Within r2SCAN shifted to the HSE06 gap, AuScSnS₃ in Pnma is found to have a refractive index along the a axis at 589 nm of 4.38, a refractive index n along [010] at λ = 589 nm of 3.60 and a refractive index n in the crystallographic c direction at λ = 589 nm of 4.11. SrGa₂SnO₆ in R3̄ was studied in r2SCAN shifted to the HSE06 gap, where its refractive index perpendicular to the c axis at 589 nm equals 1.82 and its refractive index n in the crystallographic c direction at λ = 589 nm equals 1.76. C₆H₂₀CuNiO₁₆ in P1̄ was studied in r2SCAN+U+rVV10 shifted to the HSE06 gap, where its refractive index at 589 nm at 43° to the c axis equals 1.46, its refractive index at 589 nm for light polarized at 42° to a equals 1.58 and its 589 nm refractive index along an indicatrix axis inclined at 41° to b equals 1.63. Within r2SCAN+rVV10 shifted to the HSE06 gap, MgSbS₂Cl in C2/m is found to have a refractive index at 589 nm at 35° to the c axis of 2.45, a refractive index at 589 nm for light polarized at 35° to a of 2.86 and a refractive index n along [010] at λ = 589 nm of 2.90. n = 3 Ruddlesden-Popper Ca₄Mn₃O₁₀ was studied in r2SCAN+U shifted to the HSE06 gap, where its refractive index along the a axis at 589 nm equals 2.66, its refractive index n along [010] at λ = 589 nm equals 2.65 and its refractive index n in the crystallographic c direction at λ = 589 nm equals 2.57. ScTiV₂O₆ in R3 was studied in r2SCAN+U shifted to the HSE06 gap, where its refractive index perpendicular to the c axis at 589 nm equals 3.47 and its refractive index n in the crystallographic c direction at λ = 589 nm equals 2.66. Within r2SCAN shifted to the HSE06 gap, Ca5SiO4(PO4)2 in P212121 is found to have a refractive index along the a axis at 589 nm of 1.66, a refractive index n along [010] at λ = 589 nm of 1.66 and a refractive index n in the crystallographic c direction at λ = 589 nm of 1.67. When Ca5SiO4(PO4)2 (Pnma) is measured, the refractive index is 1.64 (at 589 nm, greatest principal value). Rb₂SnTe₃ in P1̄ was studied in r2SCAN+rVV10 shifted to the HSE06 gap, where its refractive index at 589 nm at 7° to the c axis equals 2.75, its refractive index at 589 nm nearly normal to the ac plane equals 2.95 and its refractive index at 589 nm for light polarized at 21° to a equals 3.68.